Calculated properties

1. O vacancy with added 2 H near the interface of SiO2 on Si(001) (model 3), distance from interface 1 into the amorphous SiO2: 5.6 Å: r²SCAN (remark: one site in one model; includes a wider rearrangement of the stack; not checked against measurements) binding energy (positive if bound) relative to 2 separate atoms of interstitial H 5.4 Å into the amorphous SiO2 (Fermi level at the VBM of Si) 2.91 eV, binding energy (positive if bound) relative to 2 separate atoms of interstitial H 5.4 Å into the amorphous SiO2 (Fermi level at mid-gap of Si) 3.67 eV, binding energy (positive if bound) relative to 2 separate atoms of interstitial H 5.4 Å into the amorphous SiO2 (Fermi level at the CBM of Si) 4.43 eV